Task: estimate the DFT-HSE06 result for Ba2As (I4/mmm).
Answer: density of states within about 0.4 eV of the Fermi level 0.439 states/eV per atom